[unimolecular rate theory on r2SCAN-D4//PBE0-D3(BJ)] gaseous Mo(CH2CHCHCH2)3, 10 Pa in 100 Pa of N2 (remark: the same calculation in ωB97M-V missed its lab check on main-group rates; the fastest channel needs a change of spin, so may be far slower; a ground state's spin is unsure): upper bound on the total one-step unimolecular decomposition rate constant, as log10(k/s⁻¹), at 100 °C = -0.5, upper bound on the total one-step unimolecular decomposition rate constant, as log10(k/s⁻¹), at 200 °C = 4.0, upper bound on the total one-step unimolecular decomposition rate constant, as log10(k/s⁻¹), at 300 °C = 5.9, upper bound on the total one-step unimolecular decomposition rate constant, as log10(k/s⁻¹), at 400 °C = 6.5, T(k_tot,upper = 0.01 s⁻¹) for one-step unimolecular decomposition = 75 °C